Calculated properties

With r²SCAN with semicore states, we obtain for an O atom (bonded to 2 In and 2 Ga at 1.96 to 2.17 Å) in amorphous InGaZnO4 (defect-free, quenched sample 7) (remark: such values missed their lab check; a learned potential made the glass) a quadrupole coupling C_Q of ¹⁷O of 1.36 MHz.